Calculated properties

Crystal; Symmetry; Case; Theory; Remark; Result
Co5Ag2Cu; P3m1; -2.25% biaxial strain parallel to (0001), zero out-of-plane strain; EAM (force field); -; "strain energy Es 14.49 meV per atom; mean in-plane stress (negative in compression) -8.423 GPa"
Sn2GeSi; P-4m2; +1% biaxial strain parallel to (001), zero out-of-plane strain; GFN1-xTB (tight binding); -; "strain energy Es 2.455 meV per atom; mean in-plane stress (negative in compression) 1.378 GPa"
WMo3N2; C2/m; +2% biaxial strain in the (010) plane; SevenNet-l3i5 (machine-learned potential); -; "strain energy Es 10.70 meV per atom; mean in-plane stress (negative in compression) 6.568 GPa"
ZrTi3O8; C222; (010) plane strained biaxially by -1.5%; LDA+U; -; "strain energy Es 5.576 meV per atom; mean in-plane stress (negative in compression) -4.768 GPa"
Ta2Nb2CN3; Cm; +3% uniaxial strain along [100]; PET-MAD-S 1.6 (machine-learned potential); -; "strain energy Es 7.708 meV per atom; uniaxial stress (tension positive) 7.466 GPa"
ZrS2; -; two-dimensional structure, uniaxial strain εxx = +2%, x ∥ shortest lattice vector; r2SCAN; -; "strain energy Es 3.615 meV per atom; 2D uniaxial stress σ (positive in tension) 1.495 N/m"
TiCo2Al; P4/mmm; (001) plane strained biaxially by +1%; SevenNet-l3i5 (machine-learned potential); -; "strain energy Es 1.172 meV per atom; mean in-plane stress (negative in compression) 1.523 GPa"
CoO; R3m; -3% biaxial strain parallel to (0001), zero out-of-plane strain; rigid-ion Morse (force field); doubtful; "strain energy Es 19.97 meV per atom; mean in-plane stress (negative in compression) -9.480 GPa"